Computed values

Ge6Si5C3 in Cm, N-for-C substitution (N_C) (next to 4 Ge), site fraction 1/6
functional: r²SCAN
density of states within about 0.4 eV of the Fermi energy: 0.098 states/eV per atom

NbW3Se5Te3 in P3m1, neutral native W interstitial (W_i), vs. pure elements, 36 atoms/cell
functional: r2SCAN+rVV10
formation enthalpy: 3.4 eV

Ca6AuAg in I4/mmm
functional: HISS
density of states within about 0.4 eV of the Fermi energy: 0.704 states/eV per atom

Zr2Ta3Ge4 in P21/c
functional: GGA-PBEsol
density of states within about 0.4 eV of the Fermi energy: 0.371 states/eV per atom

BaMgLa2O5 in Immm
functional: optPBE-vdW
average volume per atom: 16 Å³ per atom

Ca3AuSn3Ge2 in P31m, neutral Ge vacancy, 27-atom cell
functional: r²SCAN
avg. 1NN radial relaxation around the defect (+ outward, − inward): -0.005 angstrom
maximum host-atom displacement: 0.125 angstrom

Gd3InO6 in Cmc21, neutral In on the Gd site (In_Gd) (site 1 of 2), 40-site supercell
functional: DD-PBE0
calculated largest gap near E_F: 3.951 eV
calculated gap between the highest occupied and lowest unoccupied levels: 3.951 eV
total spin magnetic moment of the cell: 77 Bohr magnetons
highest spin magnetic moment among all atomic sites: 6.929 Bohr magnetons

Zr2VTe6, neutral Te vacancy (next to 2 V and 1 Zr) in a sheet, 27-atom cell, from the pure elements
functional: GGA-PBEsol
formation enthalpy: 1.6 eV